First-principles data

crystal & symmetry & theory & result \\
\hline
ScNiRh2 & P4/mmm & r²SCAN & Sc 3d orbital occupancy per atom 1.9; occupied Sc 3d band centre relative to E_F -2.59 eV; Ni 3d orbital occupancy per atom 8.8; occupied Ni 3d band centre relative to E_F -1.77 eV; Rh 4d orbital occupancy per atom 8.4; occupied Rh 4d band centre relative to E_F -2.56 eV \\
TlGeBr3 & Pnma & r2SCAN+rVV10 & Br 4p orbital occupancy per atom 5.3; normalized first moment of the occupied Br 4p projected density of states about the VBM -2.24 eV \\
PbCrSeO6 & C2 & r²SCAN & Se 4p orbital occupancy per atom 1.4; normalized first moment of the occupied Se 4p projected density of states about the VBM -7.14 eV; O 2p orbital occupancy per atom 4.8; normalized first moment of the occupied O 2p projected density of states about the VBM -3.56 eV \\
Ac3Pa2N5S2 & I4/mmm & r²SCAN & Ac 6d orbital occupancy per atom 1.2; normalized first moment of the occupied Ac 6d projected density of states about the VBM -3.07 eV; Ac 5f orbital occupancy per atom 0.3; normalized first moment of the occupied Ac 5f projected density of states about the VBM -2.63 eV; Pa 6d orbital occupancy per atom 1.9; normalized first moment of the occupied Pa 6d projected density of states about the VBM -3.50 eV \\
Sr2Rh3PtSn4 & P-4m2 & r²SCAN & Sn 5p orbital occupancy per atom 2.8; occupied Sn 5p band centre relative to E_F -3.10 eV \\
La3Ge3Cl2 & C2/m & r2SCAN+rVV10 & La 5d orbital occupancy per atom 2.0; occupied La 5d band centre relative to E_F -3.05 eV; La 4f orbital occupancy per atom 0.2; occupied La 4f band centre relative to E_F -2.46 eV; Ge 4s orbital occupancy per atom 1.3; occupied Ge 4s band centre relative to E_F -8.61 eV \\
V5Ir & Cmmm & r²SCAN & V 3d orbital occupancy per atom 4.0; occupied V 3d band centre relative to E_F -1.60 eV; Ir 5d orbital occupancy per atom 7.9; occupied Ir 5d band centre relative to E_F -4.12 eV \\
Rb3NpO4(OH)2·H2O & P21/c & r²SCAN & O 2p orbital occupancy per atom 4.7; normalized first moment of the occupied O 2p projected density of states about the VBM -2.12 eV; H 1s orbital occupancy per atom 0.3; normalized first moment of the occupied H 1s projected density of states about the VBM -5.83 eV \\
Mg6Ga5Bi & Cmmm & r²SCAN & Ga 4s orbital occupancy per atom 1.5; occupied Ga 4s band centre relative to E_F -5.99 eV; Ga 4p orbital occupancy per atom 2.8; occupied Ga 4p band centre relative to E_F -3.07 eV; Bi 6s orbital occupancy per atom 1.9; occupied Bi 6s band centre relative to E_F -11.26 eV \\
NbCuZnIn & Pmmm & r²SCAN & In 5s orbital occupancy per atom 1.2; occupied In 5s band centre relative to E_F -6.18 eV; In 5p orbital occupancy per atom 2.5; occupied In 5p band centre relative to E_F -3.32 eV \\
NaCo3(HAsO4)2(AsO4) & C2/c & r2SCAN+U & Co 3d orbital occupancy per atom 7.2; normalized first moment of the occupied Co 3d projected density of states about the VBM -2.41 eV; H 1s orbital occupancy per atom 0.4; normalized first moment of the occupied H 1s projected density of states about the VBM -7.91 eV; As 4s orbital occupancy per atom 0.5; normalized first moment of the occupied As 4s projected density of states about the VBM -9.58 eV \\
Sc6Si2Te3Se & C2/m & r²SCAN & Te 5p orbital occupancy per atom 4.7; occupied Te 5p band centre relative to E_F -3.89 eV; Se 4p orbital occupancy per atom 4.8; occupied Se 4p band centre relative to E_F -4.90 eV \\
CH6O8P2Pu & P21/c & r2SCAN+rVV10 & Pu 6d orbital occupancy per atom 1.4; normalized first moment of the occupied Pu 6d projected density of states about the VBM -4.18 eV; Pu 5f orbital occupancy per atom 4.7; normalized first moment of the occupied Pu 5f projected density of states about the VBM -0.93 eV; H 1s orbital occupancy per atom 0.4; normalized first moment of the occupied H 1s projected density of states about the VBM -6.26 eV \\
AgInSeS & I212121 & r2SCAN+rVV10 & Ag 4d orbital occupancy per atom 9.8; normalized first moment of the occupied Ag 4d projected density of states about the VBM -3.11 eV; In 5s orbital occupancy per atom 1.0; normalized first moment of the occupied In 5s projected density of states about the VBM -6.55 eV; In 5p orbital occupancy per atom 1.5; Se 4p orbital occupancy per atom 4.7 \\
Ti3Co2Zn & P4/mmm & r²SCAN & Ti 3d orbital occupancy per atom 3.0; occupied Ti 3d band centre relative to E_F -1.90 eV; Co 3d orbital occupancy per atom 7.8; occupied Co 3d band centre relative to E_F -2.55 eV; Zn 3d orbital occupancy per atom 9.9; occupied Zn 3d band centre relative to E_F -7.26 eV \\
NiHfTe2 & Cmce & r2SCAN+rVV10 & Te 5p orbital occupancy per atom 4.3; occupied Te 5p band centre relative to E_F -3.36 eV \\
LiPbCrO4 & Imma & r2SCAN+U & Pb 6s orbital occupancy per atom 1.0; normalized first moment of the occupied Pb 6s projected density of states about the VBM -7.39 eV; Pb 6p orbital occupancy per atom 0.9; normalized first moment of the occupied Pb 6p projected density of states about the VBM -4.11 eV; Cr 3d orbital occupancy per atom 4.0; normalized first moment of the occupied Cr 3d projected density of states about the VBM -1.89 eV \\
KPu(PO4)2 & C2/m & r2SCAN+U & P 3p orbital occupancy per atom 1.0; normalized first moment of the occupied P 3p projected density of states about the VBM -4.87 eV; O 2p orbital occupancy per atom 4.9; normalized first moment of the occupied O 2p projected density of states about the VBM -2.78 eV \\
γ-In2Se3 & P61 & r2SCAN+rVV10 & In 5s orbital occupancy per atom 1.0; normalized first moment of the occupied In 5s projected density of states about the VBM -5.58 eV; In 5p orbital occupancy per atom 1.6; Se 4p orbital occupancy per atom 4.5; normalized first moment of the occupied Se 4p projected density of states about the VBM -2.00 eV \\
La2MnAgAs2O2 & P-4m2 & r²SCAN & Ag 4d orbital occupancy per atom 9.8; occupied Ag 4d band centre relative to E_F -4.91 eV; As 4s orbital occupancy per atom 1.7; occupied As 4s band centre relative to E_F -10.76 eV; As 4p orbital occupancy per atom 4.1; occupied As 4p band centre relative to E_F -2.43 eV \\
Co3(P2O7)2 & P-1 & r2SCAN+U & Co 3d orbital occupancy per atom 6.9; normalized first moment of the occupied Co 3d projected density of states about the VBM -4.35 eV; P 3p orbital occupancy per atom 1.1; normalized first moment of the occupied P 3p projected density of states about the VBM -6.00 eV; O 2p orbital occupancy per atom 5.0; normalized first moment of the occupied O 2p projected density of states about the VBM -3.64 eV \\
CsMgUBr6 & P-31c & r2SCAN+U & Cs 5p orbital occupancy per atom 6.0; normalized first moment of the occupied Cs 5p projected density of states about the VBM -8.78 eV; U 6d orbital occupancy per atom 1.7; U 5f orbital occupancy per atom 3.2; normalized first moment of the occupied U 5f projected density of states about the VBM -0.05 eV; Br 4p orbital occupancy per atom 5.5 \\
Fr2TlGdF6 & Fm-3m & r²SCAN & Gd 4f orbital occupancy per atom 7.1; normalized first moment of the occupied Gd 4f projected density of states about the VBM -1.97 eV; F 2p orbital occupancy per atom 5.6; normalized first moment of the occupied F 2p projected density of states about the VBM -2.84 eV \\
Zr2Ni2Zn3 & C2/m & r²SCAN & Zr 4d orbital occupancy per atom 3.4; occupied Zr 4d band centre relative to E_F -2.15 eV; Ni 3d orbital occupancy per atom 8.9; occupied Ni 3d band centre relative to E_F -2.32 eV; Zn 3d orbital occupancy per atom 9.9; occupied Zn 3d band centre relative to E_F -7.46 eV \\
La2MgCu3Ge4 & P-4m2 & r²SCAN & La 5d orbital occupancy per atom 2.3; occupied La 5d band centre relative to E_F -2.67 eV; La 4f orbital occupancy per atom 0.2; occupied La 4f band centre relative to E_F -1.70 eV; Cu 3d orbital occupancy per atom 9.7; occupied Cu 3d band centre relative to E_F -3.38 eV \\
Ca3LaCo8P8 & P4/mmm & r²SCAN & La 5d orbital occupancy per atom 2.2; occupied La 5d band centre relative to E_F -3.04 eV; La 4f orbital occupancy per atom 0.2; occupied La 4f band centre relative to E_F -1.89 eV; Co 3d orbital occupancy per atom 8.0; occupied Co 3d band centre relative to E_F -2.25 eV \\
Al(SO4)(OH)·3H2O & P-1 & r2SCAN+rVV10 & Al 3p orbital occupancy per atom 0.7; normalized first moment of the occupied Al 3p projected density of states about the VBM -4.99 eV; H 1s orbital occupancy per atom 0.4; normalized first moment of the occupied H 1s projected density of states about the VBM -6.88 eV; S 3p orbital occupancy per atom 1.2; normalized first moment of the occupied S 3p projected density of states about the VBM -5.79 eV \\
Sr2PtAmO6 & P21/c & r²SCAN & Pt 5d orbital occupancy per atom 7.6; normalized first moment of the occupied Pt 5d projected density of states about the VBM -4.04 eV; Am 6d orbital occupancy per atom 1.5; normalized first moment of the occupied Am 6d projected density of states about the VBM -3.89 eV; Am 5f orbital occupancy per atom 5.9; normalized first moment of the occupied Am 5f projected density of states about the VBM -1.45 eV \\
C15H16ClN3O4 & P-1 & r2SCAN+rVV10 & C 2p orbital occupancy per atom 2.8; normalized first moment of the occupied C 2p projected density of states about the VBM -5.15 eV; H 1s orbital occupancy per atom 0.6; normalized first moment of the occupied H 1s projected density of states about the VBM -5.95 eV; O 2p orbital occupancy per atom 4.7; normalized first moment of the occupied O 2p projected density of states about the VBM -4.12 eV \\
HfTiCAs & P-6m2 & r²SCAN & Hf 5d orbital occupancy per atom 3.0; Ti 3d orbital occupancy per atom 2.8; occupied Ti 3d band centre relative to E_F -2.48 eV; C 2p orbital occupancy per atom 3.4; occupied C 2p band centre relative to E_F -3.33 eV; As 4s orbital occupancy per atom 1.5 \\
SrNiRhGe2 & I-4m2 & r²SCAN & Ni 3d orbital occupancy per atom 8.9; occupied Ni 3d band centre relative to E_F -2.23 eV; Rh 4d orbital occupancy per atom 8.4; occupied Rh 4d band centre relative to E_F -3.03 eV; Ge 4s orbital occupancy per atom 1.5; occupied Ge 4s band centre relative to E_F -9.08 eV \\
In5Ga2Sn2 & C2/m & r²SCAN & In 5s orbital occupancy per atom 1.2; occupied In 5s band centre relative to E_F -4.80 eV; In 5p orbital occupancy per atom 1.7; occupied In 5p band centre relative to E_F -3.67 eV; Ga 4s orbital occupancy per atom 1.2; occupied Ga 4s band centre relative to E_F -6.16 eV \\